compound	case	method	remark	ionization energy [eV]
ZrTiSn2S8	two-dimensional (2D) nanosheet	LDA	-	6.71
BiSb3Se3Te3	two-dimensional (2D) nanosheet, +3% in-plane uniaxial strain perpendicular to the shortest lattice vector	r2SCAN	doubtful	5.63
Bi3InTe6	two-dimensional (2D) nanosheet	LDA	doubtful	5.61
gallium telluride	two-dimensional (2D) nanosheet, biaxially strained in plane by -1.2%	LDA	-	5.47
lead selenide	two-dimensional (2D) nanosheet	HSE03	-	4.60
GeSb2Se2Te2	sheet	HSE06	doubtful: the k-points may have missed a band edge, or a crossing of bands	5.28
BiInSe3	two-dimensional (2D) nanosheet, +1.2% in-plane uniaxial strain perpendicular to the shortest lattice vector	PBEsol	-	5.65
CdI2	sheet	PBEsol	-	6.29
vanadium(III) chloride	two-dimensional (2D) nanosheet	r2SCAN	-	6.45
Hf2ZrS6	two-dimensional (2D) nanosheet	PBEsol	-	6.33
AlBSb2	two-dimensional (2D) nanosheet	PBEsol	-	4.87
InSb3Te6	sheet	PBEsol	doubtful	4.92
GeSb2SeTe3	sheet	PBEsol	doubtful	5.01
CaH2O2	two-dimensional (2D) nanosheet	LDA	-	4.95
indium monosulfide	two-dimensional (2D) nanosheet	PBE+D2	-	6.56
Bi2Te3	sheet, +2.25% biaxial strain in its plane	PBE+D4	-	5.48
In5SbSe9	two-dimensional (2D) nanosheet	LAK	doubtful	5.74
WMoS4	two-dimensional (2D) nanosheet	RPBE	-	5.61
PbI2	sheet, -1% biaxial strain in its plane	PBE0@PBE	-	7.08
In6Se5S	two-dimensional (2D) nanosheet, biaxially strained in plane by +2.4%	LDA	-	6.16
Ga2TeSe	two-dimensional (2D) nanosheet, uniaxially strained by +1.5% along a shortest lattice vector	HSE06	doubtful	6.06
WMoO6	two-dimensional (2D) nanosheet	PBEsol	doubtful	8.21
HfZrSe4	sheet, +3% uniaxial strain along a shortest lattice vector, other dimensions held	LDA	-	5.73
germanium phosphide	two-dimensional (2D) nanosheet, biaxially strained in plane by -1%	r2SCAN	-	5.88